Calculated properties

[HSE] cubic SrTiO3, rhodium replacing strontium (Rh_Sr) (remark: less sure for a partly filled d or f shell; a charge may not be stable; the host's gap is unsure): transition level above valence band (+3/+2) = 0.29 eV, transition level below conduction band (+3/+2) = 3.04 eV
[r²SCAN] h-BN (space group P63/mmc), N on B's site, net spin 1 μB at charge +1 and 0 μB at charge 0 (remark: such values missed their lab check): relaxation energy (charge +1, from the geometry of charge 0) = 0.96 eV, Huang Rhys factor (charge +1, from the geometry of charge 0) = 33, effective phonon energy (charge +1, along the +1/0 configuration coordinate) = 26 meV, relaxation energy (charge 0, from the geometry of charge +1) = 0.94 eV, Huang Rhys factor (charge 0, from the geometry of charge +1) = 13, effective phonon energy (charge 0, along the +1/0 configuration coordinate) = 68 meV
[HSE06 on r²SCAN geometries] diamond:Tl (Fd-3m host, 1.56% Tl occupancy of the C sites, 2.8×10²¹ dopants per cm³), periodically repeated neutral dopants, lattice constants fixed at the undoped r2SCAN values, no SOC (remark: not checked against measurements; the valence band edge is ill-defined): calculated mean energy of the second-lowest majority-spin impurity band in the gap (above the valence band edge) = 0.91 eV, calculated bottom of the second-lowest majority-spin impurity band in the gap (above the valence band edge) = 0.73 eV, calculated top of the second-lowest majority-spin impurity band in the gap (above the valence band edge) = 1.22 eV, filling of the second-lowest majority-spin impurity band in the gap = 100 %, share on Tl of the second-lowest majority-spin impurity band in the gap = 25 %, share on Tl's neighbors of the second-lowest majority-spin impurity band in the gap = 35 %
[r²SCAN+rVV10//rev-vdW-DF2] dissociation of adsorbed CHCHCCCHCHCC into adsorbed CCHCCCHCHCC and H on Rh(100) (remark: not checked against measurements): reaction energy (each species adsorbed separately) = 0.02 eV
[RPBE on r²SCAN geometries] AuAl2 (space group #225), manganese replacing aluminum (Mn_Al), chemical potentials bounded by the elemental phases or spontaneous vacancy formation, competing compounds not considered (remark: not checked against measurements): solution energy (Au-rich, Mn from bulk Mn) = 0.21 eV, solution energy (Al-rich, Mn from bulk Mn) = 0.84 eV
[r²SCAN on HSE06 geometries] beta-Si3N4, palladium replacing silicon (Pd_Si), charge 0, spin 1, about C1 symmetry, nucleus: Si with 4 N at 1.69 to 1.74 Å, 3.1 Å from the atom with the most spin (remark: the ground state is unsure; the isotropic part lacks core polarization): isotropic ²⁹Si hyperfine coupling a = -3.27 MHz, axial ²⁹Si hyperfine coupling b (A∥ = a + 2b) = -0.73 MHz
[LAK on r²SCAN geometries] amorphous InZnO_x (In/Zn = 2/1), O atom (bonded to 2 In and 2 Zn; 3.42 Å from the defect) at interstitial H (charge -1; as a hydroxyl; nearest metals Zn at 2.4 Å, In at 2.6 Å, In at 2.7 Å, Zn at 2.8 Å and In at 2.9 Å) (remark: such values missed their lab check; a learned potential made the glass; it may ionize in a larger cell; metals trap two of the electrons, and in HSE06 such forms are almost never as stable as charge +1; includes a lasting rearrangement of the glass): quadrupole coupling C_Q of ¹⁷O = -1.40 MHz
[DD-PBE0 on HSE06 geometries] wurtzite AlN (space group #186), hafnium replacing aluminum complexed with hafnium replacing aluminum (Hf_Al–Hf_Al), charge +1, spin 1/2, about Cs symmetry, nucleus: Al with 4 N at 1.88 to 1.89 Å, 3.19 Å from the atom with the most spin, mean of 2 alike: quadrupole coupling eQVzz/h of ²⁷Al = 2.57 MHz, net spin on the atom (in its Voronoi cell) = 0.004 electrons
[DD-r²SCAN] HfZrO4 (space group Pc), C on O's site, on the O site with 1 Hf + 2 Zr neighbours at a mean 2.11 Å, net spin 1 μB at charge +1 and 0 μB at charge 0, in a metastable form at charge +1 (remark: one charge is never the lowest (negative U); the host also self-traps holes; such barriers missed their lab check, and real ones can be far lower): classical capture barrier from the configuration-coordinate curves (hole capture at charge 0) = 1.23 eV, Marcus capture barrier (hole capture at charge 0) = 1.21 eV
[B3LYP-D4/C-PCM with 12 explicit outer waters] aqueous [Ag(C2H8N2)2]⁺, roughly tetrahedral, singlet, ligand bound by 4 amine N; ligand, in any protonation state: ethylenediamine: mean bond length from Ag to the ligand's amine N = 2.387 Å, number of hydrogen bonds donated to the outer waters = 1, number of hydrogen bonds accepted from the outer waters = 0.00
[r²SCAN+rVV10] Pca2₁ HfO2 with 6.25% Y on cation sites, compensated by vacancies on 1.56% of O sites, Hf30Y2O63 SQS (one configuration), (111) film strained biaxially by +2%, collective polarization reversal, anions crossing the cation planes, Pbcm-mediated (remark: this method missed its lab check; real films switch at far lower fields): intrinsic coercive field from the path's steepest slope (forward) = 20.1 MV/cm, intrinsic coercive field from the path's steepest slope (backward) = 18.9 MV/cm
[r²SCAN+rVV10] hydroxylated α-cristobalite SiO2(101) (4.9 OH/nm², single silanols), etch step (*O)3SiF + HF(g) → (*O)2SiF2 + *OH (HF breaking the Si-O back bond; biaxially strained by -4%), simulation cell of 1.50 nm² (remark: not checked against measurements): adsorption energy before reaction (negative if bound) = -0.71 eV, reaction energy (from the separated reactants to the product) = 0.15 eV, reaction energy (from the separated reactants to the product, at the best site found) = -0.52 eV
[LDA on PBEsol geometries] NiAl (space group #221), hafnium atoms randomly occupying aluminum lattice sites, 2.8 defects per 100 lattice sites, i.e. 6% of the Al sublattice: density of states at the Fermi level = 0.38 states/(eV atom)
[GGA-PBEsol] single Co atom adsorbed on a pseudomorphic Nb bilayer on Ta(110) (remark: not checked against measurements; functionals disagree on its spin; the added element's arrangement is assumed): hopping diffusion barrier in the easiest direction = 0.446 eV
[DFT-LDA] Pca2₁ HfO2 with 6.25% Lu on cation sites, compensated by vacancies on 1.56% of O sites, +2% biaxially strained (111) film, disorder represented by a single Hf30Lu2O63 SQS, concerted polarization flip, polar and spacer layers exchanging roles (remark: not checked against measurements): energy of the reversed state relative to the start, with the dopants left in place = 8.9 meV per formula unit, spontaneous polarization (half the charge switched along c) = 46.8 μC/cm²
[HSE06-D3(BJ)//r²SCAN+rVV10] diamond(001)-2×1, otherwise covered with H, reaction NH3(g) → NH2* + H* (dissociative adsorption) at the two atoms of one dimer (bare C and bare C), A = 1.01 nm² per surface cell (remark: not checked against measurements): adsorption energy before reaction (negative if bound) = -0.23 eV, reaction energy (from the separated reactants to the product) = -2.99 eV
[optB88-vdW//rev-vdW-DF2] AlI3 adsorbed on Al-terminated γ-TiAl(110) precovered with 17.5 F per nm², 1.37 nm² cell (remark: the same calculation in rev-vdW-DF2 missed its lab check on clean surfaces; the surface itself rearranges; the layer rearranges into a higher form than its reference, and a lower one may exist; it may split as it lands; the layer has a lower arrangement that the search missed; the search may have missed a lower arrangement of the layer; may include a further rebuilding of the surface): adsorption energy (negative if bound) = -1.50 eV
[RPBE on rescaled r²SCAN geometries] one helium atom introduced into the amorphous TaN structure, averaged over structural models, ZPE neglected (remark: not checked against measurements; a learned potential made the glass): solution energy at the most stable site (per atom, from He gas) = 0.89 eV
[r²SCAN] Ru substituting for W at the coincidence interface of tetragonal WSi2(110) with Ta-terminated WC-type TaN(0001), most stable site, one solute atom per 0.71 nm², matched at 4:9 surface cells, rotated by 0.2°, TaN strained by 3.1% and 2.3% (remark: an idealized interface, with no sites tried inside the TaN): shortest Ru-Si distance from the solute = 2.34 Å, shortest Ru-Ta distance from the solute = 2.69 Å, shortest Ru-W distance from the solute = 2.97 Å, Bader charge of the Ru solute = -1.25 e, Voronoi volume of the Ru solute = 12.8 Å³
[PBE0-D3(BJ) on r²SCAN+rVV10 geometries] amorphous WO3, reaction W-O + H2S → W-SH + H-O of one molecule with one W-O bond, at one 1.93 Å bond picked as typical, with the attacked W bonded to 6 O, and the leaving O to 2 W at an angle of 109° to the bond (remark: not checked against measurements; a learned potential made the glass; its cells are open ones, with large voids; the search is unsure in glasses with a metal): energy of the molecule beside the bond before it reacts (relative to the free gas and the empty glass) = -0.55 eV
[r²SCAN] amorphous InGaO_x (In/Ga = 1/2), O atom (bonded to 2 In and 1 Ga at 1.91 to 2.16 Å), quenched structure 5, no defects (remark: such values missed their lab check; a learned potential made the glass): quadrupole coupling C_Q of ¹⁷O = 5.89 MHz, field-gradient asymmetry η = 0.45
[r²SCAN+rVV10 on r²SCAN geometries] an extra Fe atom in organosilicate glass (SiCOH) with one methyl group to each Si, charge -1, Fermi level at mid-gap, mean over cells' lowest sites (remark: not checked against measurements; the glass is a bond-switching model): solution energy (against bulk Fe) = 5.29 eV, solution energy (against a free Fe atom) = 0.41 eV
[HSE06 on r²SCAN geometries] amorphous InZnO_x (In/Zn = 1/3), In atom (bonded to 6 O at 2.13 to 2.36 Å), quenched structure 7, no defects (remark: such values missed their lab check, which had only other elements; a learned potential made the glass): quadrupole coupling C_Q of ¹¹⁵In = -108 MHz
[r²SCAN+rVV10 on r²SCAN geometries] W_i in a-Si:H ([H] = 10 at.%), mean over the most stable site of each cell (remark: not checked against measurements; a learned potential made the glass; charge or spin leaves the guest in some cells; an electronic state is unsure): transition level above valence band (+2/+1) = 0.01 eV